Calculated properties

Q: What does r2SCAN+rVV10 give for a surface O atom (bonded to H and Si; donating an H bond to O; 0.8 Å below the adsorbate-free surface's top heavy atom) beside reacted HCOOH (split into CHO2 (on Si) and H (on O)) on amorphous SiO2 after drying, with 1.4 free OH/nm² and exposed, strained Si centers (adsorption density 0.69 nm⁻²) (remark: one small patch, and a learned potential made the glass; the surface is metastable, as it has a lower form; other products may be lower)?
A: The bond length O-H is 0.97 Å, the bond length O-Si is 1.61 Å and the hydrogen-bond length from H to its acceptor (donated to O) is 2.03 Å.

Q: What does r2SCAN+rVV10 give for an O atom (bonded to H and C; donating an H bond to O) of intact adsorbed acetic acid on amorphous InGaZnO4 with 6.9 OH groups/nm² (adsorption density 0.86 nm⁻²) (remark: one small patch, and a learned potential made the glass; the surface is metastable, as it has a lower form)?
A: The bond length O-H is 1.08 Å, the bond length O-C is 1.30 Å, the hydrogen-bond length from H to its acceptor (donated to O) is 1.38 Å and the height above the adsorbate-free surface's top heavy atom is 0.4 Å.

Task: estimate the r2SCAN+rVV10 result for an O atom (bonded to H and C, and to Al of the surface) of intact adsorbed MeOH on pristine (0001) facet of α-phase Al2O3 (adsorption density 0.73 nm⁻²).
Answer: bond length O-H 0.97 Å, bond length O-C 1.46 Å, bond length O-Al (to the surface) 1.90 Å and height above the adsorbate-free surface's top heavy atom 2.1 Å

Q: What does r2SCAN+rVV10 give for an O atom (in OH; bonded to H, and to 2 Hf of the surface) of reacted acetic acid (split into C2H3O (on Hf and O) and OH (on Hf)) on clean (001)-oriented monoclinic HfO2 surface (adsorption density 0.95 nm⁻²) (remark: the surface is metastable, as it has a lower form; other products may be lower)?
A: The bond length O-H is 0.96 Å, the shortest bond length O-Hf (to the surface) is 2.11 Å, the longest bond length O-Hf (to the surface) is 2.17 Å and the height above the adsorbate-free surface's top heavy atom is 0.3 Å.

Q: What does r2SCAN+rVV10 give for a surface O atom (bonded to H and 2 Zn; accepting an H bond from O; 0.2 Å above the adsorbate-free surface's top heavy atom) beside the adsorbed product of the step O-InMe2* + H2O → O-InMe(OH)* + CH4 (earlier: InMe3 binds at O-H and loses Me as CH4) on hydroxylated wurtzite ZnO(0001), with 5.6 bridging OH per nm² (coverage 0.92 per nm²) (remark: the slab has an unscreened polarization field; the product may have lower forms)?
A: The bond length O-H is 0.96 Å, the shortest bond length O-Zn is 2.06 Å, the longest bond length O-Zn is 2.08 Å and the hydrogen-bond length from H to its acceptor (accepted from O) is 2.19 Å.

Q: What does r2SCAN+rVV10 give for an O atom (in H2O, which has no bond to the surface; bonded to 2 H; accepting an H bond from O) of reacted H2O2 (split into OH (with H from the slab, on Si) and H2O (with no bond to the surface)) on 4H-SiC(0001), with one H on each top Si atom (coverage 1.02 per nm²) (remark: other products may be lower)?
A: The bond length O-H is 0.96 Å, the hydrogen-bond length from H to its acceptor (accepted from O) is 1.75 Å and the height above the adsorbate-free surface's top heavy atom is 3.6 Å.

Task: estimate the r2SCAN+rVV10 result for an O atom (bonded to H and C, and to Ta of the surface) of intact adsorbed EtOH on bare cubic TaN(100), distorted (coverage 0.65 per nm²) (remark: the thin slab distorts; the surface is metastable, as it has a lower form).
Answer: bond length O-H 0.97 Å, bond length O-C 1.45 Å, bond length O-Ta (to the surface) 2.22 Å and height above the adsorbate-free surface's top heavy atom 1.6 Å

Q: What does r2SCAN+rVV10 give for a surface O atom (bonded to H and Zr, and to Si of the adsorbate; donating an H bond to I; 0.7 Å above the adsorbate-free surface's top heavy atom) beside reacted SiH2I2 (split into SiH2 (on O and Zr), I (on Zr) and I (with no bond to the surface)) on hydroxylated monoclinic ZrO2(-111), with 4.5 bridging OH per nm² (coverage 0.75 per nm²) (remark: other products may be lower)?
A: The bond length O-H is 1.01 Å, the bond length O-Zr is 2.37 Å, the bond length O-Si (to the adsorbate) is 1.66 Å and the hydrogen-bond length from H to its acceptor (donated to I) is 2.36 Å.

Task: estimate the r2SCAN result for the H_i-O_i associate in germanium (Ge) (at the measured lattice, charge +1, C2 symmetry).
Answer: bond length O-H (at the defect, 64-site cell, one k-point) 0.976 Å and net spin moment 0 μB

Task: estimate the r2SCAN+rVV10 result for an O atom (bonded to H and C) of intact adsorbed CF3COOH on adsorbate-free Cu (111) facet (adsorption density 1.14 nm⁻²).
Answer: bond length O-H 1.00 Å, bond length O-C 1.30 Å and height above the adsorbate-free surface's top heavy atom 3.0 Å

Task: estimate the r2SCAN+rVV10 result for an O atom (in C2H4O2; bonded to H and C) of reacted acetic acid (inserted into a surface Si-Si bond) on Si(100)-(2×1), with one NH2 and one H on each dimer, and every NH2 on the same side of the row (coverage 0.85 per nm²) (remark: other products may be lower).
Answer: bond length O-H 0.97 Å, bond length O-C 1.41 Å and height above the adsorbate-free surface's top heavy atom 0.0 Å